First-principles data

formula	case	method	remark	result
Cu2O(100) with 5.6 bridging OH per nm² (a model of copper's native oxide)	reaction O-H* + Ru(tmm)(CO)3 → O-Ru(CO)3(tmm·H)* (Ru(tmm)(CO)3 = tricarbonyl(trimethylenemethane)ruthenium) at a full inhibitor layer of aniline (bound by aniline + OH* → C6H6N* + H2O; 4.2 per nm²), less one molecule per cell,, 1.43 nm² cell	optB88-vdW//r2SCAN+rVV10	not checked against measurements; from a constrained structure, not a true saddle	ETS − E(separated reactants) 1.10 eV; energy barrier with respect to the adsorbed state 1.94 eV; ΔE‡ shift of the TS level by the inhibitor (inhibited − uninhibited, best site on each) 0.93 eV
a-Al2O3 with an OH site density of 7.2 sites/nm²	reaction O-H* + Si3H8 → O-SiH2(SiH3)* + SiH4, surface cell area 1.11 nm²	ωB97M-V//r2SCAN+rVV10	r2SCAN+rVV10 missed its lab check on barriers; a higher saddle may lie on the way; one patch of a glass that a learned potential made; other bonds change too; the slab has a lower form	ETS − E(separated reactants) 0.20 eV
monoclinic ZrO2(-111), hydroxylated (4.5 bridging OH per nm²)	reaction O-[C3H9Si]* + MoCl5 → O-MoCl4* + [C3H9Si]Cl at a full inhibitor layer of (dimethylamino)trimethylsilane (bound by SiMe3(NMe2) + H* → SiC3H9* + C2H7N; 3.0 per nm²), less one molecule per cell,, surface cell area 1.33 nm²	HSE06-D3(BJ)//r2SCAN+rVV10	not checked against measurements; an unconfirmed saddle; other bonds change too	ETS − E(separated reactants) -1.06 eV; energy barrier with respect to the adsorbed state 1.28 eV
bare molybdenum(110)	reaction MoO2Cl2 → MoO2Cl* + Cl* at a full inhibitor layer of pivalic acid (bound by tBuCOOH → C5H9O* + O* + ½ H2; 2.6 per nm²), surface cell area 1.54 nm²	rev-vdW-DF2//r2SCAN+rVV10	not checked against measurements; the top may be a constrained point on the way into the layer	ETS − E(separated reactants) 0.11 eV
a-SiCN:H with 21 at.% H (modeled as Si46N32C26H28)	reaction Si-N + NH3 → Si-NH2 + H-N of one molecule with one Si-N bond, one representative 1.73 Å bond forming Si–N–Si angles of 123° and 126°, with 1 H, 2 N and 1 C ligands on the attacked Si and 3 Si on the leaving N	r2SCAN on r2SCAN+rVV10 geometries	barely checked against measurements; the glass is a bond-switching model; this glass's gap and easiest reactions may be those of defects; probably about 0.2 eV too low, to judge by coupled cluster on molecules; the attacked bond doesn't fully break	energy of the transition state with respect to the separated reactants (free molecule and glass) 3.04 eV
bare TiN(100) slab	reaction TiCl4 → TiCl3* + Cl* at a full inhibitor layer of bis(dimethylamino)dimethylsilane (bound by SiMe2(NMe2)2 → SiC4H12N* + C2H6N*; 1.1 per nm²), less one molecule per cell,, surface cell area 1.78 nm²	optB88-vdW//r2SCAN+rVV10	not checked against measurements; its electronic state is in doubt	ETS − E(separated reactants) -3.01 eV; energy barrier with respect to the adsorbed state 1.16 eV; ΔE‡ shift of the TS level by the inhibitor (inhibited − uninhibited, best site on each) -0.21 eV; ΔEr for forming the adsorbed products from the non-interacting reactants -3.21 eV
non-crystalline Si3N4 with 4.3 surface NH2 and 4.3 surface NH per square nanometer	reaction [C2H3O2]* + WCl5 → Cl* + [C2H3O2]WCl4 at a full inhibitor layer of acetic acid (bound by AcOH + NH2* → C2H3O2* + NH3; 4.3 per nm²), surface cell area 1.16 nm²	rev-vdW-DF2//r2SCAN+rVV10	not checked against measurements; its edge-sharing tetrahedra may be unusually reactive; one patch of a glass that a learned potential made; the slab has a lower form	ETS − E(separated reactants) 0.32 eV; energy barrier with respect to the adsorbed state 1.22 eV; ΔE, separated reactants → separated products -0.14 eV
bare Ru(0001)	reaction [C2H5O]* + Ru(dmbd)(CO)3 → [C2H5O]Ru(dmbd)(CO)2* + CO (Ru(dmbd)(CO)3 = tricarbonyl(2,3-dimethylbutadiene)ruthenium) at a full inhibitor layer of ethanol (bound by EtOH → C2H5O* + ½ H2; 5.7 per nm²), less one molecule per cell,, 1.57 nm² cell	optB88-vdW//r2SCAN+rVV10	not checked against measurements; the top may be a constrained point on the way into the layer	ETS − E(separated reactants) 0.61 eV
a-SiO2 with an OH site density of 4.1 sites/nm²	reaction Ru(dmbd)(CO)3 → Ru(dmbd)(CO)2* + CO (Ru(dmbd)(CO)3 = tricarbonyl(2,3-dimethylbutadiene)ruthenium) at a full inhibitor layer of acetic acid (bound by AcOH + OH* → C2H3O2* + H2O; 3.4 per nm²), less one molecule per cell,, surface cell area 1.45 nm²	HSE06-D3(BJ)//r2SCAN+rVV10	not checked against measurements; one patch of a glass that a learned potential made; the slab has a lower form	ETS − E(separated reactants) 1.01 eV; energy barrier with respect to the adsorbed state 1.77 eV; ΔEr for forming the adsorbed products from the non-interacting reactants 0.92 eV; ΔE, separated reactants → separated products 1.12 eV
bare tungsten(110)	reaction HfCp(NMe2)3 → Hf(C5H5)(NMe2)2* + NMe2* (HfCp(NMe2)3 = (cyclopentadienyl)tris(dimethylamido)hafnium) at a full inhibitor layer of pyrrole (bound by pyrrole → C4H4N* + ½ H2; 4.7 per nm²), surface cell area 1.48 nm²	optB88-vdW//r2SCAN+rVV10	not checked against measurements; a structure isn't fully relaxed; from a constrained structure, not a true saddle	ETS − E(separated reactants) 4.03 eV; energy barrier with respect to the adsorbed state 5.29 eV; ΔE‡ shift of the TS level by the inhibitor (inhibited − uninhibited, best site on each) 6.26 eV
amorphous WO3 with 4.1 OH/nm² (model of the native oxide on W)	reaction O-H* + SiMe2(NMe2)2 → O-SiMe2(NMe2)* + HNMe2 (with further changes of bonds; SiMe2(NMe2)2 = bis(dimethylamino)dimethylsilane), surface cell area 1.46 nm²	rev-vdW-DF2//r2SCAN+rVV10	r2SCAN+rVV10 missed its lab check on barriers; a lower path may exist; one patch of a glass that a learned potential made; other bonds change too; the saddle may be that of another motion	ETS − E(separated reactants) -1.15 eV; highest barrier measured from an on-path minimum 0.30 eV
bare copper(111)	reaction [C4H8S]H* + RuO4 → [C4H8S]ORuO2(OH)* at a full inhibitor layer of butanethiol (bound by BuSH → C4H9S* + ½ H2; 6.1 per nm²), surface cell area 1.48 nm²	optB88-vdW//r2SCAN+rVV10	not checked against measurements; an unconfirmed saddle	ETS − E(separated reactants) 0.38 eV
glassy Si4O5N2	reaction Si-O + H2O → Si-OH + H-O of one molecule with one Si-O bond, at one 1.67 Å bond selected for a low product energy, attacked Si coordinated by 3 O and 1 N, leaving O by 2 Si, Si–O–Si angle 91°	r2SCAN+rVV10	barely checked against measurements; a learned potential made the glass; probably about 0.2 eV too low, to judge by coupled cluster on molecules; the highest of 3 saddles	energy of the transition state with respect to the separated reactants (free molecule and glass) 0.42 eV; activation energy relative to the molecule's lowest-energy state next to the bond 1.12 eV
H-terminated Si(110) with one H per top-layer Si atom	etch step I(g) → I (on its neighbour Si), with the surface's Si-Si parted (the first reaction of I• near the Si-Si chain bond of (*Si)(*SiH)2SiI), 1.25 nm² supercell	rev-vdW-DF2//r2SCAN+rVV10	r2SCAN+rVV10 missed its lab check on barriers; a barrierless path may exist; another bond may react more easily; semilocal DFT tends to lower or remove radicals' barriers; without the halogen atom's spin-orbit coupling	transition-state energy vs. reactants at infinite separation -0.36 eV
bare Pt(111)	reaction Ru(chd)(CO)3 → RuC9H8O3* (in which its Ru-C bond parts; Ru(chd)(CO)3 = tricarbonyl(1,3-cyclohexadiene)ruthenium), 1.07 nm² cell	RPBE//r2SCAN+rVV10	r2SCAN+rVV10 missed its lab check on barriers; its electronic state is in doubt; the saddle may be that of another motion	ETS − E(separated reactants) 0.97 eV
SiBCN (amorphous, 8 at% H, model formula Si28B24N54C8H10)	reaction B-N + H2 → B-H + H-N of one molecule with one B-N bond, for a typical B–N bond of 1.49 Å, with 2 N and 1 C neighbors on the attacked B and 1 B and 2 Si on the leaving N, whose other bonds make angles of 104° and 129° with this bond	r2SCAN on r2SCAN+rVV10 geometries	barely checked against measurements; the glass is a bond-switching model; other bonds change too; this glass's gap and easiest reactions may be those of defects; probably about 0.2 eV too low, to judge by coupled cluster on molecules	energy of the transition state with respect to the separated reactants (free molecule and glass) 1.86 eV; activation energy relative to the molecule's lowest-energy state next to the bond 1.91 eV